First-principles data

one Na atom on free-standing pristine graphene, at 2% biaxial tension (where it lands, in a periodic sheet of 72 atoms) was studied in r²SCAN+rVV10, where its work function (on the atom's side) equals 2.73 eV.
An O atom (bonded to 2 Ga and 1 Zn; 3.71 Å from the defect) at an O vacancy (charge 0; the missing O was bonded to 3 Ga; nearest metals Ga at 1.5 Å, Ga at 1.6 Å, Ga at 2.2 Å, Ga at 3.1 Å and Zn at 3.5 Å) in amorphous gallium zinc oxide with an atomic Ga:Zn ratio of 5:1 was studied in r2SCAN meta-GGA (remark: not checked against measurements; a learned potential made the glass; with the core hole its sign may differ), where its initial-state O 1s binding-energy shift (relative to its element's mean in the defect-free film) equals -0.43 eV and its initial-state O 1s binding-energy shift (relative to the same atom without the defect) equals -0.17 eV.
Within r2SCAN meta-GGA, H interstitial near the Si(001) interface with Si₄O₅N₂ (1.3 Å into Si from interface 1, 1 N bond(s) at q = +1, 1 Si bond(s) at q = -1) (remark: one site in one model; one charge is only metastable; its rebonding leaves an atom further out short of a bond; its depth differs with its charge; the same calculation in HSE06 missed its lab check) is found to have a transition level above valence band of Si (+1/0) of 1.14 eV.
Within r²SCAN+rVV10, a single W adatom on Cu(100) with Ir in a quarter of its top layer (remark: a lower site may have been missed; the added element's arrangement is assumed) is found to have a distance to the nearest Cu atom (at the easiest hop's saddle) of 2.34 Å, a height above the clean surface's outermost atom (at the easiest hop's saddle) of 1.20 Å, a Bader charge (at the easiest hop's saddle) of 0.73 e and a magnitude of its Hirshfeld spin moment (at the easiest hop's saddle) of 0.93 μB.
the reaction HCN* → CH* + N* on Al-terminated D023-ZrAl3(110) was studied in optB88-vdW//rev-vdW-DF2 (remark: the same calculation in rev-vdW-DF2 missed its lab check), where its activation barrier from the adsorbed reactant equals 0.53 eV and its energy of the transition state relative to the gas-phase reactant equals -1.33 eV.
neutral Si–N hydrolysis of Si(NH₂)₂(OH)-NHSiH₃ (Si3N4 cluster model) in water (associative mechanism, in pure water, 2 extra water molecules treated explicitly) was studied in ωB97M-V/SMD//B3LYP-D4 (remark: this method missed its lab check; ωB97M-V's Si-N barriers are far below those from measured etch rates), where its gas-phase electronic part of the Gibbs energy barrier at 25 °C equals 49.5 kJ/mol, its continuum solvation part of the Gibbs energy barrier at 25 °C equals -39.8 kJ/mol, its zero-point part of the Gibbs energy barrier at 25 °C equals 6.8 kJ/mol, its thermal enthalpy part of the Gibbs energy barrier at 25 °C equals -6.1 kJ/mol and its entropic (-TΔS) part of the Gibbs energy barrier at 25 °C equals 54.2 kJ/mol.
grain boundary diffusion of C in bcc Ta along the Σ3(111)[11̄0] symmetric tilt boundary was studied in r2SCAN meta-GGA (remark: this method missed its lab check), where its energy of the substitutional C above the most stable state of C there equals 0.52 eV and its energy of the interstitial C above the most stable state of C there equals 0.00 eV.
An O atom (bonded to 2 Ga and 1 Zn; 2.89 Å from the defect) at interstitial H (charge -1; as a hydroxyl; nearest metals Ga at 2.4 Å, Zn at 2.5 Å, Zn at 2.5 Å, Zn at 2.7 Å and Zn at 2.7 Å) in amorphous gallium zinc oxide with an atomic Ga:Zn ratio of 1:2 was studied in r2SCAN meta-GGA (remark: not checked against measurements; a learned potential made the glass; metals trap two of the electrons, and in HSE06 such forms are almost never as stable as charge +1; includes a lasting rearrangement of the glass; without the cell's charged background, about 0.2 eV higher per unit of positive charge; with the core hole its sign may differ), where its initial-state O 1s binding-energy shift (relative to its element's mean in the defect-free film) equals -0.22 eV and its initial-state O 1s binding-energy shift (relative to the same atom without the defect) equals 0.41 eV.